Calculated properties

CaH4Se2Br2 in C2/m, monoclinic by HSE06 hybrid DFT => calculated band gap 4.37 eV
InGaAlAs3 in Cc, monoclinic by HSE06 hybrid DFT => calculated band gap 1.45 eV
Al5P2AsN2 in I-4m2, tetragonal by HISS => calculated band gap 2.14 eV
MgTiCu2 in P4/mmm, tetragonal by HSE06 hybrid DFT => calculated band gap 0.00 eV
VPdGe in P-62m, hexagonal by HSE06 hybrid DFT (remark: not the ground state) => calculated band gap 0.00 eV
MgCdMn4Te6 in P3m1, trigonal, on the lattice of MgCdZn4Te6 by HSE06 hybrid DFT => calculated band gap 1.48 eV
TaNbZn in P4/nmm, tetragonal by HSE12 => calculated band gap 0.00 eV
CO2 in R-3c by B3LYP => calculated band gap 8.67 eV